First-principles data

Within HSE06-D3(BJ)//r2SCAN+rVV10, the reaction O-H* + HfCl4 → O-HfCl3* + HCl at a full inhibitor layer of pinacolborane (bound by HBpin + H* → BC6H12O2* + H2; 3.3 per nm²), less one molecule per cell, on amorphous HfO2 with 6.7 OH per nm² (1.19 nm² cell) (remark: not checked against measurements; one patch of a glass that a learned potential made; the top may be a constrained point on the way into the layer) is found to have an ETS − E(separated reactants) of -0.70 eV and a change in transition-state energy on inhibition, inhibited minus uninhibited, most favourable site on each surface of 1.07 eV.